Relaxed structures from a DFT study of H on O's site in MgZnO2 (Pmc21)

They can include metastable forms and reference structures, such as a clean host or a free molecule. Learned potentials proposed many of the starting structures, and made any amorphous part.

A periodic cell (HMg16O31Zn16, charge +1), relaxed in DD-RSH-CAM:
64
Lattice="-6.5291 5.614 5.1527 -6.5291 5.614 -5.1527 -6.5291 -5.614 5.1527" pbc="T T T"
Mg -6.53 4.504 -2.642
O -8.161 3.756 -1.993
O -4.899 3.756 -1.992
O -9.775 6.535 -1.972
Mg -9.793 0.945 0.001
Mg -3.268 0.945 0.001
Mg -6.53 0.955 0.004
Zn -8.175 3.739 0.006
Zn -4.885 3.739 0.006
Zn -11.433 3.761 -0.003
Mg -13.059 6.566 0.002
Mg -9.799 6.561 0.003
Zn -11.411 9.353 -0.011
O -11.441 1.854 0.586
O -8.168 1.858 0.589
O -4.892 1.858 0.589
O -13.059 4.7 0.611
O -9.797 4.696 0.609
O -6.53 4.69 0.604
O -11.427 7.475 0.589
O -13.059 10.318 0.595
Zn -14.784 1.931 2.533
Zn -11.336 1.931 2.533
Mg -9.797 -0.949 2.572
Mg -6.53 -0.945 2.576
Mg -3.263 -0.949 2.572
Zn -8.152 1.863 2.576
Zn -4.908 1.863 2.576
Mg -6.53 4.629 2.588
Mg -13.059 4.679 2.576
Mg -9.79 4.675 2.576
Zn -14.701 7.464 2.578
Zn -11.417 7.464 2.579
H -13.059 1.021 3.119
O -8.166 -1.846 3.163
O -4.894 -1.846 3.164
O -9.814 0.922 3.18
O -6.53 0.917 3.186
O -8.171 3.748 3.158
O -4.889 3.748 3.158
O -14.688 3.755 3.16
O -11.43 3.754 3.16
O -16.326 6.532 3.189
O -13.059 6.541 3.184
O -9.792 6.532 3.189
Mg -6.53 -4.667 5.103
Zn -8.156 -1.853 5.15
Zn -8.178 3.739 5.141
Mg -9.79 0.947 5.156
Zn -14.691 3.761 5.16
Zn -11.427 3.761 5.16
Mg -13.059 0.957 5.41
O -8.148 -3.76 5.739
O -14.7 1.866 5.741
O -11.418 1.866 5.741
O -8.163 1.861 5.741
O -9.792 -0.918 5.762
O -16.324 4.697 5.758
O -13.059 4.698 5.758
O -9.794 4.697 5.758
Mg -9.799 -0.939 7.729
Zn -14.719 1.892 7.75
Zn -11.4 1.892 7.75
O -13.059 0.916 8.27

A periodic cell (HMg16O31Zn16, charge -1), relaxed in DD-RSH-CAM:
64
Lattice="-6.5291 5.614 5.1527 -6.5291 5.614 -5.1527 -6.5291 -5.614 5.1527" pbc="T T T"
Mg -9.773 4.722 -2.575
Mg -6.463 4.664 -2.546
O -4.865 3.627 -2.091
O -8.138 3.786 -1.991
O -9.765 6.589 -2.003
Zn -4.969 3.858 -0.076
Mg -9.811 0.949 0.021
Mg -13.096 0.982 0.04
Mg -6.545 0.981 -0.021
Mg -3.31 0.991 -0.013
Zn -8.197 3.746 0.013
Zn -11.454 3.773 0.006
Mg -9.773 6.579 -0.038
Zn -11.424 9.353 0.021
O -11.435 1.883 0.535
O -11.436 7.444 0.532
O -8.18 1.863 0.568
O -4.933 1.925 0.554
O -13.087 4.725 0.595
O -9.817 4.716 0.599
O -13.063 10.314 0.62
O -6.634 4.644 0.752
Zn -14.504 1.867 2.547
Zn -4.883 1.908 2.549
Zn -11.43 7.4 2.524
Mg -9.824 -0.926 2.57
Mg -6.537 -0.91 2.561
Zn -11.667 1.849 2.583
Zn -8.195 1.889 2.561
Mg -9.807 4.647 2.572
Mg -13.094 4.654 2.568
Zn -14.714 7.489 2.56
Mg -6.562 4.659 2.676
O -8.171 -1.815 3.138
O -9.845 0.982 3.095
O -4.894 -1.791 3.166
O -6.542 0.957 3.158
O -14.739 3.803 3.152
O -11.446 3.778 3.166
O -8.195 3.754 3.21
O -4.907 3.778 3.19
O -13.088 6.526 3.16
O -9.796 6.505 3.168
O -16.336 6.56 3.203
H -11.915 0.036 4.053
Zn -8.202 -1.829 5.14
Mg -9.91 0.963 5.079
Mg -6.569 0.967 5.125
Zn -14.691 3.739 5.127
Zn -11.446 3.784 5.153
Zn -8.196 3.759 5.19
Mg -13.005 0.897 5.305
O -8.22 -3.707 5.645
O -9.827 -0.883 5.749
O -8.223 1.855 5.717
O -14.67 1.852 5.753
O -11.439 1.944 5.824
O -16.325 4.692 5.757
O -13.078 4.732 5.75
O -9.816 4.737 5.768
Mg -9.825 -0.919 7.717
Zn -14.708 1.89 7.761
Zn -11.433 1.918 7.8
O -13.069 0.938 8.358

A periodic cell (HMg16O31Zn16, net moment 1 μB), relaxed in DD-RSH-CAM:
64
Lattice="-6.5291 5.614 5.1527 -6.5291 5.614 -5.1527 -6.5291 -5.614 5.1527" pbc="T T T"
Mg -6.528 4.505 -2.643
O -8.162 3.762 -1.996
O -4.893 3.763 -1.997
O -9.761 6.54 -1.975
Mg -9.789 0.948 -0.004
Mg -3.263 0.949 -0.002
Mg -6.526 0.957 0.003
Zn -8.17 3.742 0.003
Zn -4.883 3.742 0.002
Zn -11.428 3.768 -0.006
Mg -13.056 6.57 0.002
Mg -9.796 6.566 -0.002
Zn -11.409 9.36 -0.013
O -11.438 1.856 0.578
O -8.166 1.86 0.587
O -4.887 1.86 0.587
O -13.055 4.704 0.611
O -9.792 4.704 0.607
O -6.527 4.698 0.601
O -11.422 7.479 0.581
O -13.056 10.331 0.595
Zn -14.758 1.931 2.532
Zn -11.34 1.938 2.526
Mg -9.792 -0.943 2.571
Mg -6.526 -0.939 2.577
Mg -3.261 -0.942 2.571
Zn -8.15 1.865 2.575
Zn -4.901 1.865 2.575
Mg -6.526 4.632 2.584
Mg -13.057 4.684 2.574
Mg -9.786 4.681 2.573
Zn -14.697 7.466 2.576
Zn -11.414 7.467 2.576
H -13.062 1.026 3.114
O -8.161 -1.841 3.159
O -4.891 -1.842 3.158
O -9.821 0.925 3.179
O -6.526 0.92 3.187
O -14.684 3.759 3.157
O -11.427 3.761 3.157
O -8.168 3.752 3.155
O -4.885 3.753 3.155
O -16.327 6.535 3.187
O -13.055 6.542 3.186
O -9.784 6.534 3.187
Mg -6.527 -4.662 5.094
Zn -8.154 -1.848 5.149
Zn -8.173 3.747 5.139
Mg -9.787 0.952 5.153
Zn -14.689 3.773 5.156
Zn -11.423 3.773 5.156
Mg -13.057 0.963 5.404
O -8.143 -3.757 5.733
O -14.698 1.874 5.732
O -11.415 1.874 5.73
O -8.16 1.866 5.734
O -9.791 -0.91 5.76
O -16.323 4.706 5.76
O -13.055 4.704 5.762
O -9.789 4.705 5.76
Mg -9.795 -0.934 7.726
Zn -14.716 1.896 7.743
Zn -11.396 1.895 7.742
O -13.056 0.918 8.263

A periodic cell (HMg16O31Zn16, charge -1), relaxed in HSE06:
64
Lattice="-6.5291 5.614 5.1527 -6.5291 5.614 -5.1527 -6.5291 -5.614 5.1527" pbc="T T T"
Mg -9.772 4.717 -2.575
Mg -6.458 4.69 -2.535
O -4.869 3.62 -2.089
O -8.131 3.79 -1.992
O -9.737 6.594 -2.013
Zn -4.973 3.868 -0.078
Mg -13.097 0.985 0.038
Mg -9.818 0.955 0.034
Mg -6.544 0.992 -0.022
Mg -3.306 1.002 -0.007
Zn -8.2 3.748 0.008
Zn -11.456 3.767 0.01
Mg -9.773 6.588 -0.042
Zn -11.427 9.352 0.026
O -11.438 7.447 0.532
O -11.444 1.885 0.565
O -8.182 1.87 0.569
O -4.932 1.938 0.556
O -13.088 4.723 0.587
O -9.821 4.718 0.591
O -13.064 10.319 0.623
O -6.64 4.656 0.741
Zn -4.866 1.908 2.547
Zn -11.43 7.391 2.521
Mg -9.825 -0.93 2.573
Mg -6.537 -0.917 2.56
Zn -14.449 1.838 2.57
Zn -11.732 1.823 2.602
Zn -8.198 1.888 2.56
Mg -13.094 4.645 2.565
Mg -9.812 4.631 2.569
Zn -14.715 7.495 2.559
Mg -6.563 4.66 2.675
O -8.171 -1.823 3.147
O -9.858 0.986 3.08
O -6.534 0.961 3.147
O -4.892 -1.796 3.172
O -11.452 3.75 3.165
O -8.195 3.749 3.217
O -14.734 3.777 3.15
O -4.908 3.774 3.195
O -13.093 6.523 3.155
O -9.793 6.498 3.169
O -16.333 6.558 3.207
H -11.895 0.041 4.048
Zn -8.206 -1.831 5.148
Mg -9.911 0.977 5.069
Mg -6.573 0.973 5.122
Zn -14.691 3.74 5.122
Zn -11.445 3.787 5.148
Zn -8.195 3.761 5.196
Mg -13.01 0.91 5.276
O -8.212 -3.703 5.677
O -9.827 -0.876 5.743
O -14.669 1.86 5.749
O -8.227 1.859 5.719
O -13.079 4.734 5.743
O -11.445 1.951 5.822
O -16.325 4.689 5.753
O -9.817 4.741 5.762
Mg -9.821 -0.929 7.716
Zn -14.711 1.889 7.752
Zn -11.429 1.915 7.797
O -13.07 0.945 8.357
